r²SCAN predicts that GdZr2Ni2RuSb3 (space group P3m1) has a magnetic moment per atom of 0.00 μ_B/atom.
r2SCAN+rVV10 predicts that AgBe3AlTe5 (space group P1) has an E_form of -0.41 eV per atom.
PBEsol predicts that NaBi3 (space group Pm-3m) has a logarithmically averaged phonon energy ħω_log of 4.8 meV, a London penetration depth λL in the clean limit of 45 nm, a clean-limit coherence length of 57 nm, a relative spread of the superconducting gap Δk across the Fermi surface of 26 % and a λ⟨ω²⟩ of 52 meV².
r²SCAN predicts that Co2GaGe2 (space group P-3m1) has a cell volume per atom of 13.4 Å^3/atom.
r²SCAN predicts that FeNi2B3 (space group Cmcm) has a cell volume per atom of 7.9 Å^3/atom.
perturbation theory (r2SCAN) gives RaBa2SrCe3ThAs8 (space group C2/m) (temperature: 600, bands: hse06, carriers: holes, doping: 19) an electronic contribution to the dielectric constant as entered in AMSET of 13.6.
r²SCAN gives CaGeBi (space group Cmcm) a Vzz(Bi) of -66.58 10²¹ V/m², an asymmetry parameter of the electric field gradient at the bismuth site of 0.13 and a highest ²⁰⁹Bi NQR frequency of 113.1 MHz.
r²SCAN gives LaCdPO (space group P4/nmm) (temperature: 300) a maximum directional lattice thermal conductivity at 300 K from the Boltzmann transport equation with r2SCAN of 7.51 W/m-K, a lattice contribution to the thermal conductivity at 300 K (directional average, single isotope per element, r2SCAN + BTE) of 6.04 W/m-K, a four-phonon scattering fraction for heat-carrying modes at 300 K from the Boltzmann transport equation with r2SCAN of 10.0 %, a phonon MFP at 50% of cumulative κL at 300 K from the Boltzmann transport equation with r2SCAN of 24.5 nm, a κL along a at 300 K (BTE, r2SCAN) of 7.51 W/m-K and a κph(300 K) parallel to b from the Peierls–Boltzmann equation at the r²SCAN level of 7.51 W/m-K.